formula, symmetry, system, functional, remark, result
gas-phase dissociative ionization e⁻ + GeH2(NMe2)2 → GeH(NMe2)2⁺ + H + 2 e⁻, -, -, CCSD(T)//ωB97X-D3(BJ), not checked against measurements, thermochemical threshold energy at 0 K 9.22 eV
hydroxylated alpha-Al2O3 (0001) surface with 15.3 bridging OH groups per square nanometre, -, "reaction O-AlH2(NEtMe2)* + H2O → O-AlH(OH)(NEtMe2)* + H2 (co-reactant's ligand exchange; following O-H* + AlH3(NEtMe2) → O-AlH2(NEtMe2)* + H2; the grafted Al is bonded to one O and one OH of the surface), slab model with a 1.37 nm² lateral cell", ωB97M-V//r2SCAN+rVV10, not checked against measurements; other bonds change too, "reaction energy (from the separated reactants to the separated products) -1.28 eV; reaction energy (from the separated reactants to the adsorbed products, before desorption) -1.38 eV; desorption energy of the gaseous product 0.10 eV"
the reaction MoOCl4* → MoOCl3* + Cl* on Si-terminated Mo3Si(110) precovered with 5.2 I per nm², -, 1.35 nm² cell, harmonic transition-state theory on RPBE//rev-vdW-DF2, "any barrier to entering the layer is left out; only an estimate, as no saddle converged; may be too fast, as any rise to the separated fragments isn't counted", "log10 of the reaction probability per collision from the gas (300 °C, if the layer doesn't block it) -4.4"
rhombohedral LaAlO3, No. 167, "O vacancy defect (VO), net spin moment: 1 μB for charge +1, 0 μB for charge 0", HSE06, such values missed their lab check, emission width at 0 K (hole capture at charge 0) 0.56 eV